With GGA-PBEsol, we obtain for BeP$_{2}$(100) (space group P2$_{1}$/c, no. 14) (7.9 Å film) an electron affinity of 4.15 eV.

With GGA-PBEsol, we obtain for the (11-20) surface of MnIr3 (space group P-6m2) (4.0 Å film) a calculated band gap of 0.00 eV.

Calculations on CaAg$_{2}$ZnF$_{8}$ (space group C2/m, no. 12) with GGA-PBEsol yield an average volume per atom of 14.3 Å^3/atom.

Calculations on neutral antisite Cu on the Ga sublattice (8-fold site) in Ir$_{4}$CuGa$_{3}$ (space group I4/mmm, no. 139) (32-atom cell) with r²SCAN yield a mean radial shift ⟨Δr⟩ of the defect's first neighbours (negative if inward) of 0.004 angstrom and a maximum displacement of a host atom from its unrelaxed position of 0.046 angstrom.

Calculations on Na at the Sr position (next to 12 Rh and 6 Zn) in Sr$_{2}$Rh$_{5}$Zn$_{5}$ (space group Pmmm, no. 47) (1 in 4) with HSE (remark: doubtful: it includes the strain energy of another functional's geometry) yield a substitution energy of 1.76 eV.

Calculations on a neutral As self-interstitial in La$_{2}$Ir$_{4}$CuAs$_{3}$ (space group P$\bar{4}$m2, no. 115) (30-atom cell) with r²SCAN yield a DOS near E$_{F}$ (about ±0.4 eV) of 0.498 states/eV per atom.

With TASK, we obtain for InB$_{2}$P$_{2}$As (space group P3m1, no. 156) a DOS near E$_{F}$ (about ±0.4 eV) of 0.076 states/eV per atom.

With r²SCAN, we obtain for a neutral missing Sc atom in Y$_{2}$ScAu$_{2}$ (space group P4/mbm, no. 127) (30-atom cell) a mean radial shift ⟨Δr⟩ of the defect's first neighbours (negative if inward) of 0.178 angstrom and a maximum displacement of a host atom from its unrelaxed position of 0.186 angstrom.

Calculations on a (101)-oriented film of AuCu$_{8}$ (about 10 Å thick ({311} on the underlying cubic axes), with Mn for the outermost Cu) with HSE yield a DOS near E$_{F}$ (about ±0.2 eV) of 0.260 states/eV per atom, a spin polarization P close to the Fermi level of -14.80 % and a max. atomic spin moment m$_{s}$ of 4.372 μB.

Calculations on a (0001) film of Sc4Pd2Ag (about 15 Å thick (on the ordered crystal's own axes), with Zr for the outermost Sc) with r²SCAN yield an electron work function of 2.72 eV.

With PBEsol+D3, we obtain for a neutral missing P atom (site 2 of 3) in Ga$_{6}$Al$_{2}$P$_{3}$As$_{5}$ (space group Pm, no. 6) (32-atom cell) a calculated energy separation between the highest filled and lowest empty states of 0.000 eV.

Calculations on PbAt$_{2}$ (space group R$\bar{3}$m, no. 166) with TASK yield a conduction-band effective mass of 0.29 m_0.

Calculations on HfNbTi$_{2}$C$_{4}$(010) (space group Cm, no. 8) (6.3 Å film) with HSE (remark: doubtful: it includes the strain energy of another functional's geometry) yield a γ$_{surf}$ of 3.68 J/m2.

With r²SCAN, we obtain for a neutral missing Se atom (site 1 of 8) in TaNbW$_{2}$Se$_{8}$ (space group P3m1, no. 156) (36-atom cell) a DOS near E$_{F}$ (about ±0.4 eV) of 0.291 states/eV per atom.

With GGA-PBEsol, we obtain for Y at the Hf position in Hf$_{2}$V$_{3}$Rh (space group R$\bar{3}$m, no. 166) (1 in 8) a substitution energy of 1.22 eV.

Calculations on a neutral Ag vacancy in Zr6AgIn (space group Pm-3) (32-atom cell, from the pure elements) with GGA-PBEsol yield a formation energy of 3.14 eV.